a (1 0 0)-oriented Cr₄Ru surface in #87 (12.8 Å thick film) was studied in rev-vdW-DF2, where its calculated electronic band gap equals 0.00 eV.
A (0001)-oriented film of calcium (~13 Å thick, outermost Ca replaced by Sr) was studied in PBEsol, where its average distance from each atom to its closest neighbor equals 3.841 Å, its thickness excluding van der Waals radii equals 9.871 Å and its d_NN between a substituted site and the rest of the film equals 3.993 Å.
Cd₂HgPbSe₄ in #121 was studied in PBEsol, where its bulk elastic modulus equals 46 GPa.
Within LDA, NbCo2Al3 in P4/mmm is found to have an electronic density of states near the Fermi level (within about 0.4 eV) of 0.552 states/eV per atom.
Within vdW-DF-C09, Li substituting for Au in Ba5Au2Ga in Fmmm (1 in 8) (remark: doubtful: it includes the strain energy of another functional's geometry) is found to have a substitution energy of 1.61 eV.
Within LDA, Nb-site W (W(Nb)) in 2H-niobium diselenide in #194 (1 out of 8) (remark: doubtful: it includes the strain energy of another functional's geometry) is found to have a substitution energy of 0.91 eV.
a (0 1 0)-oriented C₄NZr₅ surface in #71 (7.0 Å thick film) was studied in r2SCAN+SOC, where its electronic density of states near the Fermi level (within about 0.2 eV) equals 0.199 states/eV per atom.
Within DD-RSH-CAM, a neutral Se-on-Te antisite (Se(Te)) in ordered CaSe₀.₅Te₀.₅ in #123 (periodic cell with 32 atoms) is found to have a calculated largest E_g near the Fermi energy of 3.120 eV and a calculated energy gap between occupied and unoccupied states of 3.120 eV.